PbMn5SeTe5 in P3m1, no. 156
functional: MACE-MPA-0 (machine-learned potential)
formation energy: -0.19 eV per atom

Zn2InScO5 in P6_3/mmc, no. 194
functional: RPBE
remark: doubtful: it includes the strain energy of another functional's geometry
formation energy: -1.89 eV per atom

NbMo5 in Cmmm, no. 65
functional: PET-OMAD-S (machine-learned potential)
formation energy: -0.05 eV per atom

Ag6SbBi in P-6m2, no. 187
functional: DFT-PBE
formation energy: 0.14 eV per atom

Zr2SiGeO8 in Imm2, no. 44
functional: DFT-PBEsol
formation energy: -2.74 eV per atom

HfRu2MoO8 in P2/m
functional: DFT-PBE
remark: doubtful: it includes the strain energy of another functional's geometry
formation energy: -1.74 eV per atom

GdScSi4 in I-4m2, no. 119
functional: DFT-PBEsol
formation energy: -0.55 eV per atom

SrTaNb2O6 in Amm2, no. 38
functional: SevenNet-l3i5 (machine-learned potential)
formation energy: -2.23 eV per atom

CuPt-ordered In2AsSb
functional: PET-MAD-S 1.6 (machine-learned potential)
formation energy: -0.28 eV per atom

Hg3Zn3S5Se in P3m1, no. 156
functional: WC
formation energy: -0.46 eV per atom

MnZnCl2Br2 in C2/m, no. 12
functional: DFT (LDA)
formation energy: -1.29 eV per atom

NiCoF2Cl2 in Cmmm, no. 65
functional: DFT-PBE
formation energy: -1.11 eV per atom